DFT results

| Compound | Case | Functional | Remark | Oxygen-17 quadrupolar coupling C_Q [MHz] | Electric field gradient asymmetry parameter |
|---|---|---|---|---|---|
| a-InGaZnO$_{4}$ (cooling rate 270 K/ps) | O atom (bonded to 2 In and 1 Ga; 3.09 Å from the defect) at an O vacancy (charge +2; the missing O was bonded to 2 In and 2 Zn; nearest metals In at 2.2 Å, In at 2.4 Å, Zn at 2.7 Å, Zn at 2.9 Å and Zn at 3.1 Å) | DFT (r2SCAN) | such values missed their lab check; a learned potential made the glass | 5.56 | 0.27 |